Compound	Symmetry	Functional	L* value	Colour parameter a*	CIE b*	Chroma (C*_ab)
LaNi2GeN	Cmcm	r2SCAN	75	2	7	7
La3Rh2Pd2Ge4	Immm	r2SCAN	70	4	-3	5
ordered CoPdAs0.5P0.5	P4mm	r2SCAN	75	-1	6	6
CaNiSi	P2_1/c	r2SCAN	77	0.00	4	4